With HSE06 on r2SCAN geometries, we obtain for an In atom (neighbours O at 2.16, 2.20, 2.34, 2.44 and 2.47 Å; nearest metal Ga at 3.06 Å; 2.06 Å from the defect) with the most spin in its sphere at an O vacancy (charge +1; the missing O was bonded to 1 In and 3 Zn; nearest metals In at 2.1 Å, Zn at 2.1 Å, Zn at 2.4 Å, Zn at 3.0 Å and Zn at 3.1 Å) in amorphous InGaZnO4 of low density (4.75 g/cm³) (remark: not checked against measurements; a learned potential made the glass; it may ionize in a larger cell; this method's Ga and In couplings were 30 to 70% too small in two measured radicals; the isotropic part lacks core polarization; this form is never the stable one in HSE06) an isotropic ¹¹⁵In hyperfine coupling of 5522 MHz, a principal ¹¹⁵In hyperfine value (smallest in size) of 5465 MHz, a principal ¹¹⁵In hyperfine value (middle in size) of 5467 MHz and a principal ¹¹⁵In hyperfine value (largest in size) of 5635 MHz.